Task: estimate the GFN1-xTB (tight binding) result for ordered W0.5Mo0.5S2 (space group P-6m2, No. 187) ((0001) in-plane biaxial strain of -1%) (remark: doubtful: it relaxed to a cell whose proportions differ from the given one's by over 8%).
Answer: lowest zone-center optical phonon frequency (negative if imaginary) 23.97 1/cm